Formula & Space group & System & Method & Remark & Apparent carrier density from the size of the mean Hall coefficient at 295 K [×10²² cm⁻³] & Hall mobility at 295 K per nm of mean free path [cm²/(V s)] \\
\hline
orthorhombic CaAu & Cmcm, No. 63 & DFT-r2SCAN optimised structure, a0 < c0 < b0 & LAK + Boltzmann transport with a constant mean free path & the same calculation in r2SCAN missed its lab check & 9.37 & 0.474 \\
orthorhombic La4Al5Br2 & Cmmm, No. 65 & r2SCAN-optimized geometry with lattice parameters c < a < b & PBEsol + Boltzmann transport with a constant mean free path & the same calculation in r2SCAN missed its lab check; so anisotropic that a polycrystal's value can lie far from the mean & 1.74 & 0.794 \\
YRuB2 & Pnma & r2SCAN structure, axes b < a < c & HSE06 + Boltzmann transport with a constant mean free path & the same calculation in r2SCAN missed its lab check & 1.08 & 2.32 \\
Ni8Bi8SI & P4 & r2SCAN structure & r2SCAN + Boltzmann transport with a constant mean free path & this method missed its lab check; so anisotropic that a polycrystal's value can lie far from the mean & 1.46 & 1.50 \\
rhombohedral Ti8C5 & R-3m, No. 166 & after r2SCAN structural relaxation & HSE06 + Boltzmann transport with a constant mean free path & the same calculation in r2SCAN missed its lab check & 1.96 & 0.904 \\
monoclinic Sc3RhC4 & C2/m, No. 12 & r2SCAN-optimized geometry with lattice parameters c < a < b & PBEsol + Boltzmann transport with a constant mean free path & the same calculation in r2SCAN missed its lab check; so anisotropic that a polycrystal's value can lie far from the mean & 0.794 & 2.06 \\
CsCl-type LuHg & Pm-3m & r2SCAN structure & PBEsol + Boltzmann transport with a constant mean free path & the same calculation in r2SCAN missed its lab check & 5.81 & 0.895 \\
orthorhombic LaPt & Cmcm, No. 63 & DFT-r2SCAN optimised structure, a0 < c0 < b0 & r2SCAN + Boltzmann transport with a constant mean free path & this method missed its lab check & 6.09 & 0.924 \\
L12 LaPd3 & Pm-3m & r2SCAN structure & r2SCAN + SOC + Boltzmann transport with a constant mean free path & the same calculation in r2SCAN missed its lab check & 5.28 & 0.624 \\
orthorhombic TaNiP & Pnma, No. 62 & r²SCAN meta-GGA geometry, axes labelled c, a, b from longest to shortest & HSE06 + Boltzmann transport with a constant mean free path & the same calculation in r2SCAN missed its lab check & 0.368 & 3.66 \\
hexagonal Li2Pt & P6/mmm, No. 191 & after r2SCAN structural relaxation & r2SCAN + Boltzmann transport with a constant mean free path & this method missed its lab check; the lattice has imaginary phonons at 295 K in one or more functionals; so anisotropic that a polycrystal's value can lie far from the mean & 2.23 & 2.10 \\
orthorhombic NaAuGe & Imm2, No. 44 & crystal structure from r²SCAN, cell edges a, b, c in order of increasing length & LAK + Boltzmann transport with a constant mean free path & the same calculation in r2SCAN missed its lab check; so anisotropic that a polycrystal's value can lie far from the mean & 2.05 & 1.59 \\
tetragonal YIr2Si2 & P4/nmm, No. 129 & after r2SCAN structural relaxation & r2SCAN + Boltzmann transport with a constant mean free path & this method missed its lab check; so anisotropic that a polycrystal's value can lie far from the mean & 2.22 & 1.80 \\
orthorhombic Lu2Ir3Si5 & Ibam, No. 72 & r2SCAN-optimized geometry with lattice parameters c < a < b & LAK + Boltzmann transport with a constant mean free path & the same calculation in r2SCAN missed its lab check & 1.60 & 1.34 \\
rhombohedral Rh3Te8 & R-3, No. 148 & after r2SCAN structural relaxation & r2SCAN + SOC + Boltzmann transport with a constant mean free path & the same calculation in r2SCAN missed its lab check; without dispersion, so weakly bound layers or chains may lie too far apart; so anisotropic that a polycrystal's value can lie far from the mean & 0.358 & 4.48 \\
tetragonal Ta3B2 & P4/mbm, No. 127 & after r2SCAN structural relaxation & LAK + Boltzmann transport with a constant mean free path & the same calculation in r2SCAN missed its lab check & 2.11 & 1.92 \\